a mean-field microkinetic model on r²SCAN+rVV10//rev-vdW-DF2 (worse than guessing on published processes) gives two-step thermal ALD of Co on Co(0001), with a Co(CH₂CHCH₂)(CO)₃ dose followed by a 1,3-cyclohexadiene dose (doses: 10 Pa for 2 s then 100 Pa for 10 s, with 5 s purges, chd: 1,3-cyclohexadiene) (remark: this model missed its lab check; the model has no sink for the precursor's carbon, so any that stays limits growth; saturation is unsure, as dense layers rebuild the surface; no growth of Co, with solid C favoured; that may be false, as this functional puts deposition too far uphill; a gap in growth may be false, as a full layer can jam in the model) a net growth per cycle of cobalt at a deposition temperature of 200 °C of 0.00 atoms/nm². a mean-field microkinetic model on rev-vdW-DF2 (worse than guessing on published processes) predicts that thermal atomic layer deposition of CoSi₂ from Co₂(CO)₈, followed by SiH₄ and then H₂, on the mixed Co/Si-terminated CoSi₂(110) surface (doses: 10 Pa for 2 s then 100 Pa for 10 s then 100 Pa for 10 s, with 5 s purges) (remark: this model missed its lab check; growth from the precursor alone may be false; the model has no sink for the precursor's carbon, so any that stays limits growth; unlimited, CVD-like growth from an endless supply of gas, with solid C favoured; the amount may depend on the film's assumed reach) has a net growth per cycle of cobalt at a deposition temperature of 300 °C of 53 atoms/nm², a net growth per cycle of silicon at a deposition temperature of 300 °C of 110 atoms/nm², a net growth per cycle of cobalt at a deposition temperature of 400 °C of 110 atoms/nm² and a net growth per cycle of silicon at a deposition temperature of 400 °C of 220 atoms/nm².